DFT results

the gas-phase ion-pair formation e⁻ + SMe → CH3⁺ + S⁻ + e⁻, parent molecule: methanethiyl radical
functional: r2SCAN-D4//ωB97X-D3(BJ)
remark: not checked against measurements
thermochemical threshold energy at 0 K: 11.07 eV

gas-phase ion-pair formation e⁻ + TiCpMe2 → TiCpMe⁺ + CH3⁻ + e⁻
functional: r2SCAN-D4//ωB97X-D3(BJ)
remark: not checked against measurements
thermochemical threshold energy at 0 K: 8.67 eV

gas-phase dissociative electron attachment e⁻ + InBr3(SMe2) → InBr3⁻ + Me2S
functional: PBE0-D3(BJ)//ωB97X-D3(BJ)
remark: not checked against measurements
thermochemical threshold energy at 0 K: -1.32 eV

gas-phase negative ion formation via e⁻ + SOBr2 → SBr2 + O⁻
functional: r2SCAN-D4//ωB97X-D3(BJ)
remark: not checked against measurements
thermochemical threshold energy at 0 K: 3.06 eV